DFT results

## zincblende BP (space group F-43m), Pd<sub>B</sub>
r²SCAN with HSE06 band edges results
remark: such peaks were too low in GaN
emission peak energy for radiative electron capture in charge state +1: 0.99 eV

## InAl<sub>3</sub>P<sub>4</sub> (space group P-43m), Mo<sub>In</sub>, chemically ordered alloy
r²SCAN with HSE06 band edges results
remark: such peaks were too low in GaN
peak photon energy emitted if hole capture by the 0 charge state is radiative: 1.29 eV

## 1T-HfS<sub>2</sub>, Fe<sub>i</sub>
r²SCAN+rVV10 with HSE06 band edges results
remark: a lower state may be missing; such peaks were too low in GaN
peak photon energy emitted if hole capture by the +1 charge state is radiative: 0.85 eV

## rhombohedral YOF (space group R-3m), Ca on Y's site
r²SCAN with HSE06 band edges + a polaron self-interaction correction results
remark: such peaks were too low in GaN; this method missed its lab check on levels
emission peak energy for radiative electron capture in charge state 0: 3.79 eV

## luzonite Ga<sub>3</sub>AlAs<sub>4</sub> (space group P-43m), Hf<sub>Al</sub>, chemically ordered alloy
r²SCAN with HSE06 band edges results
remark: such peaks were too low in GaN; this method missed its lab check on levels
peak photon energy emitted if hole capture by the 0 charge state is radiative: 1.32 eV

## GaAlSb<sub>2</sub> (space group P-4m2), Hf<sub>Al</sub>, chemically ordered alloy
r²SCAN+rVV10 with HSE06 band edges results
remark: such peaks were too low in GaN; this method missed its lab check on levels
peak photon energy emitted if hole capture by the 0 charge state is radiative: 0.78 eV